Simulation summary

| formula | symmetry | theory | remark | magnetic moment per atom [μB per atom] |
|---|---|---|---|---|
| C4 Ta3 V1 | No. 65 | r2SCAN meta-GGA | - | 0.00 |
| As1 In1 | No. 55 | r²SCAN+rVV10 | - | 0.00 |
| O4 Pa1 Sm1 | No. 123 | HSE06 hybrid DFT | 4f moments left out | 0.00 |
| Ir2 O6 W1 | No. 162 | r²SCAN+U | - | 0.00 |